Calculated properties

Within DFT (r2SCAN), intermetallic Am$_4$Pd$_3$Au (space group Pmm2, orthorhombic) is found to have an electron occupation of the 6d subshell per americium atom of 1.7, an E$_F$-referenced center of mass of the occupied Am 6d partial DOS of -2.42 eV, an electron occupation of the 5f subshell per americium atom of 6.7, an E$_F$-referenced center of mass of the occupied Am 5f partial DOS of -0.49 eV, an electron occupation of the 4d subshell per palladium atom of 9.3 and an E$_F$-referenced center of mass of the occupied Pd 4d partial DOS of -3.10 eV. Within DFT (r2SCAN), intermetallic Pd$_8$Ga$_2$Bi (space group C2/m, monoclinic) is found to have an electron occupation of the 4d subshell per palladium atom of 9.3, an E$_F$-referenced center of mass of the occupied Pd 4d partial DOS of -2.81 eV, an electron occupation of the 4s subshell per gallium atom of 1.1, an E$_F$-referenced center of mass of the occupied Ga 4s partial DOS of -7.21 eV, an electron occupation of the 4p subshell per gallium atom of 2.0 and an E$_F$-referenced center of mass of the occupied Ga 4p partial DOS of -3.87 eV. Within DFT (r2SCAN), intermetallic YZr$_2$Al$_6$ (space group P6/mmm, hexagonal) is found to have an electron occupation of the 4d subshell per yttrium atom of 2.5, an E$_F$-referenced center of mass of the occupied Y 4d partial DOS of -2.45 eV, an electron occupation of the 4d subshell per zirconium atom of 3.3, an E$_F$-referenced center of mass of the occupied Zr 4d partial DOS of -2.24 eV, an electron occupation of the 3p subshell per aluminum atom of 2.2 and an E$_F$-referenced center of mass of the occupied Al 3p partial DOS of -3.41 eV. Within r²SCAN+U, Sr$_2$GdCu$_2$GaO$_7$ (space group Ima2, orthorhombic) is found to have an electron occupation of the 4s subshell per gallium atom of 0.5, a Ga 4s-band center vs. VBM (occupied states) of -5.60 eV, an electron occupation of the 4p subshell per gallium atom of 0.8, a Ga 4p-band center vs. VBM (occupied states) of -3.23 eV, an electron occupation of the 2p subshell per oxygen atom of 5.1 and an O 2p-band center vs. VBM (occupied states) of -2.44 eV. Within r²SCAN+rVV10, the lanthanum copper telluride La$_4$CuTe$_3$ (space group P2/c, monoclinic) is found to have an electron occupation of the 5d subshell per lanthanum atom of 2.2, an E$_F$-referenced center of mass of the occupied La 5d partial DOS of -2.32 eV, an electron occupation of the 4f subshell per lanthanum atom of 0.2, an E$_F$-referenced center of mass of the occupied La 4f partial DOS of -2.17 eV, an electron occupation of the 3d subshell per copper atom of 9.7 and an E$_F$-referenced center of mass of the occupied Cu 3d partial DOS of -3.10 eV. Within DFT (r2SCAN), NdNiGe3 (space group Cmmm) is found to have an electron occupation of the 5d subshell per neodymium atom of 2.3, an E$_F$-referenced center of mass of the occupied Nd 5d partial DOS of -2.72 eV, an electron occupation of the 3d subshell per nickel atom of 8.9, an E$_F$-referenced center of mass of the occupied Ni 3d partial DOS of -2.36 eV, an electron occupation of the 4s subshell per germanium atom of 1.4 and an E$_F$-referenced center of mass of the occupied Ge 4s partial DOS of -8.94 eV. Within DFT (r2SCAN), Fe2NbGa (space group P4/mmm) is found to have an electron occupation of the 3d subshell per iron atom of 6.8, an E$_F$-referenced center of mass of the occupied Fe 3d partial DOS of -2.52 eV, an electron occupation of the 4d subshell per niobium atom of 4.4, an E$_F$-referenced center of mass of the occupied Nb 4d partial DOS of -2.84 eV, an electron occupation of the 4s subshell per gallium atom of 1.1 and an E$_F$-referenced center of mass of the occupied Ga 4s partial DOS of -7.50 eV. Within DFT (r2SCAN), intermetallic Mg$_2$Pt$_2$Zn$_3$ (space group C2/m, monoclinic) is found to have an electron occupation of the 5d subshell per platinum atom of 9.5, an E$_F$-referenced center of mass of the occupied Pt 5d partial DOS of -3.47 eV, an electron occupation of the 3d subshell per zinc atom of 10 and an E$_F$-referenced center of mass of the occupied Zn 3d partial DOS of -7.44 eV. intermetallic Ta$_3$Nb$_2$Mo$_2$ (space group R-3m, rhombohedral) was studied in DFT (r2SCAN), where its electron occupation of the 5d subshell per tantalum atom equals 4.0, its E$_F$-referenced center of mass of the occupied Ta 5d partial DOS equals -1.84 eV, its electron occupation of the 4d subshell per niobium atom equals 4.2, its E$_F$-referenced center of mass of the occupied Nb 4d partial DOS equals -1.95 eV, its electron occupation of the 4d subshell per molybdenum atom equals 5.3 and its E$_F$-referenced center of mass of the occupied Mo 4d partial DOS equals -1.94 eV. Within r²SCAN+U, the iron aluminum oxide Fe$_2$AlO$_4$ (space group I-4m2, tetragonal) is found to have an electron occupation of the 3d subshell per iron atom of 5.9, a Fe 3d-band center vs. VBM (occupied states) of -5.78 eV, an electron occupation of the 3p subshell per aluminum atom of 0.7, an Al 3p-band center vs. VBM (occupied states) of -5.77 eV, an electron occupation of the 2p subshell per oxygen atom of 5.2 and an O 2p-band center vs. VBM (occupied states) of -4.70 eV. Pd2Au3Sn8 (space group P2/m) was studied in DFT (r2SCAN), where its electron occupation of the 4d subshell per palladium atom equals 9.3, its E$_F$-referenced center of mass of the occupied Pd 4d partial DOS equals -3.64 eV, its electron occupation of the 5d subshell per gold atom equals 9.6, its E$_F$-referenced center of mass of the occupied Au 5d partial DOS equals -5.23 eV, its electron occupation of the 5s subshell per tin atom equals 1.6 and its E$_F$-referenced center of mass of the occupied Sn 5s partial DOS equals -7.06 eV. Within DFT (r2SCAN), Ti$_2$SiP$_3$ (space group P-4m2, tetragonal) is found to have an electron occupation of the 3d subshell per titanium atom of 3.0, an E$_F$-referenced center of mass of the occupied Ti 3d partial DOS of -2.39 eV, an electron occupation of the 3p subshell per silicon atom of 2.8, an electron occupation of the 3p subshell per phosphorus atom of 3.6 and an E$_F$-referenced center of mass of the occupied P 3p partial DOS of -3.88 eV. Within DFT (r2SCAN), cesium orthovanadate (space group Pnma, orthorhombic) is found to have an electron occupation of the 5p subshell per cesium atom of 5.9, a Cs 5p-band center vs. VBM (occupied states) of -6.99 eV, an electron occupation of the 3d subshell per vanadium atom of 3.0, a V 3d-band center vs. VBM (occupied states) of -2.33 eV, an electron occupation of the 2p subshell per oxygen atom of 5.0 and an O 2p-band center vs. VBM (occupied states) of -1.32 eV. Within r²SCAN+U, Sr2NiTeO6 (space group I4/m) is found to have an electron occupation of the 2p subshell per oxygen atom of 5.2 and an O 2p-band center vs. VBM (occupied states) of -2.08 eV. intermetallic Ce$_4$FeBi$_2$ (space group I4/mmm, tetragonal) was studied in r²SCAN+rVV10, where its electron occupation of the 6s subshell per bismuth atom equals 1.6, its E$_F$-referenced center of mass of the occupied Bi 6s partial DOS equals -10.95 eV, its electron occupation of the 6p subshell per bismuth atom equals 3.7 and its E$_F$-referenced center of mass of the occupied Bi 6p partial DOS equals -2.51 eV. intermetallic Ca$_4$Pd$_3$Ag (space group P4/mmm, tetragonal) was studied in DFT (r2SCAN), where its electron occupation of the 4d subshell per palladium atom equals 9.7, its E$_F$-referenced center of mass of the occupied Pd 4d partial DOS equals -2.71 eV, its electron occupation of the 4d subshell per silver atom equals 9.9 and its E$_F$-referenced center of mass of the occupied Ag 4d partial DOS equals -5.21 eV. the scandium tungsten antimonide Sc$_6$WSb$_2$ (space group P-62m, hexagonal) was studied in DFT (r2SCAN), where its electron occupation of the 5p subshell per antimony atom equals 4.1 and its E$_F$-referenced center of mass of the occupied Sb 5p partial DOS equals -3.18 eV. Within DFT (r2SCAN), intermetallic Y$_3$Fe$_3$Bi (space group P6$_3$/m, hexagonal) is found to have an electron occupation of the 4d subshell per yttrium atom of 2.1, an E$_F$-referenced center of mass of the occupied Y 4d partial DOS of -1.73 eV, an electron occupation of the 3d subshell per iron atom of 6.7, an E$_F$-referenced center of mass of the occupied Fe 3d partial DOS of -2.53 eV, an electron occupation of the 6s subshell per bismuth atom of 1.6 and an E$_F$-referenced center of mass of the occupied Bi 6s partial DOS of -11.12 eV. Within DFT (r2SCAN), LuWO4Cl (space group P-1) is found to have an electron occupation of the 2p subshell per oxygen atom of 4.8, an O 2p-band center vs. VBM (occupied states) of -2.94 eV, an electron occupation of the 3p subshell per chlorine atom of 5.5 and a Cl 3p-band center vs. VBM (occupied states) of -1.08 eV. the hafnium iron phosphide HfFeP (space group Pnma, orthorhombic) was studied in DFT (r2SCAN), where its electron occupation of the 5d subshell per hafnium atom equals 3.4, its E$_F$-referenced center of mass of the occupied Hf 5d partial DOS equals -3.36 eV, its electron occupation of the 3d subshell per iron atom equals 6.8, its E$_F$-referenced center of mass of the occupied Fe 3d partial DOS equals -2.72 eV, its electron occupation of the 3p subshell per phosphorus atom equals 3.8 and its E$_F$-referenced center of mass of the occupied P 3p partial DOS equals -5.33 eV. Ni$_2$Fe$_3$P$_6$TeO$_{24}$ (space group R3, rhombohedral) was studied in r²SCAN+U, where its electron occupation of the 3d subshell per nickel atom equals 8.2, its Ni 3d-band center vs. VBM (occupied states) equals -3.61 eV, its electron occupation of the 3d subshell per iron atom equals 5.6, its Fe 3d-band center vs. VBM (occupied states) equals -6.38 eV, its electron occupation of the 3p subshell per phosphorus atom equals 1.0 and its P 3p-band center vs. VBM (occupied states) equals -5.91 eV. intermetallic Ca$_3$NiCu$_3$ (space group C2/m, monoclinic) was studied in DFT (r2SCAN), where its electron occupation of the 3d subshell per nickel atom equals 9.1, its E$_F$-referenced center of mass of the occupied Ni 3d partial DOS equals -1.43 eV, its electron occupation of the 3d subshell per copper atom equals 9.8 and its E$_F$-referenced center of mass of the occupied Cu 3d partial DOS equals -3.03 eV. Within DFT (r2SCAN), Y5In3 (space group I4/mcm) is found to have an electron occupation of the 4d subshell per yttrium atom of 1.9, an E$_F$-referenced center of mass of the occupied Y 4d partial DOS of -1.38 eV, an electron occupation of the 5s subshell per indium atom of 1.2, an E$_F$-referenced center of mass of the occupied In 5s partial DOS of -5.54 eV, an electron occupation of the 5p subshell per indium atom of 2.6 and an E$_F$-referenced center of mass of the occupied In 5p partial DOS of -1.49 eV. Within r²SCAN+rVV10, intermetallic Ba$_4$AuGa (space group P4/mmm, tetragonal) is found to have an electron occupation of the 5p subshell per barium atom of 6.0, an E$_F$-referenced center of mass of the occupied Ba 5p partial DOS of -14.28 eV, an electron occupation of the 5d subshell per gold atom of 9.8, an E$_F$-referenced center of mass of the occupied Au 5d partial DOS of -4.46 eV, an electron occupation of the 4s subshell per gallium atom of 1.7 and an E$_F$-referenced center of mass of the occupied Ga 4s partial DOS of -5.56 eV. the strontium palladium copper antimonide SrPdCuSb$_2$ (space group I-4m2, tetragonal) was studied in DFT (r2SCAN), where its electron occupation of the 5p subshell per antimony atom equals 3.9 and its E$_F$-referenced center of mass of the occupied Sb 5p partial DOS equals -3.49 eV. Within DFT (r2SCAN), ordered Mg$_7$In$_{0.5}$Ga$_{0.5}$ (space group P4/mmm, tetragonal) is found to have an electron occupation of the 4p subshell per gallium atom of 3.6 and an E$_F$-referenced center of mass of the occupied Ga 4p partial DOS of -2.42 eV. Within r²SCAN+rVV10, the bismuth indium tin selenide BiIn$_4$SnSe$_8$ (space group R3m, rhombohedral) is found to have an electron occupation of the 6s subshell per bismuth atom of 2.0, an E$_F$-referenced center of mass of the occupied Bi 6s partial DOS of -11.26 eV, an electron occupation of the 6p subshell per bismuth atom of 2.3, an electron occupation of the 5s subshell per indium atom of 1.1, an E$_F$-referenced center of mass of the occupied In 5s partial DOS of -6.52 eV and an electron occupation of the 5p subshell per indium atom of 1.6. intermetallic LaMg$_4$Pd (space group Pmma, orthorhombic) was studied in DFT (r2SCAN), where its electron occupation of the 5d subshell per lanthanum atom equals 2.8, its E$_F$-referenced center of mass of the occupied La 5d partial DOS equals -1.31 eV, its electron occupation of the 4f subshell per lanthanum atom equals 0.1, its E$_F$-referenced center of mass of the occupied La 4f partial DOS equals -1.13 eV, its electron occupation of the 4d subshell per palladium atom equals 9.6 and its E$_F$-referenced center of mass of the occupied Pd 4d partial DOS equals -3.41 eV. Within DFT (r2SCAN), LaTaNbGe2 (space group I-4m2) is found to have an electron occupation of the 4d subshell per niobium atom of 4.3, an E$_F$-referenced center of mass of the occupied Nb 4d partial DOS of -1.99 eV, an electron occupation of the 4s subshell per germanium atom of 1.3, an E$_F$-referenced center of mass of the occupied Ge 4s partial DOS of -9.06 eV, an electron occupation of the 4p subshell per germanium atom of 2.9 and an E$_F$-referenced center of mass of the occupied Ge 4p partial DOS of -2.95 eV. Within DFT (r2SCAN), Sn$_5$O$_2$(PO$_4$)$_2$ (space group P-1, triclinic) is found to have an electron occupation of the 2p subshell per oxygen atom of 5.0 and an O 2p-band center vs. VBM (occupied states) of -4.03 eV. Sr$_5$C$_4$S (space group Cm, monoclinic) was studied in DFT (r2SCAN), where its electron occupation of the 2p subshell per carbon atom equals 3.4, its electron occupation of the 3p subshell per sulfur atom equals 5.4 and its E$_F$-referenced center of mass of the occupied S 3p partial DOS equals -3.95 eV. intermetallic CaNiRhGa$_2$ (space group I-4m2, tetragonal) was studied in DFT (r2SCAN), where its electron occupation of the 4p subshell per gallium atom equals 2.5 and its E$_F$-referenced center of mass of the occupied Ga 4p partial DOS equals -2.79 eV.